Sr3MoO6 (P21/c), at 6 GPa
functional: r2SCAN
V/N: 14.1 Å3/atom